Calculated properties

RPBE-D3//r²SCAN+rVV10 gives ZrCp(NMe2)3 adsorbed on fluorinated wurtzite ZnO(10-10), with 11.9 F per nm² (adsorbed as the whole molecule, 0.50 per square nanometre) (remark: not checked against measurements; the surface is metastable, as it has a lower form; a bond of the surface opens) an adsorption energy (negative if bound) of -2.23 eV.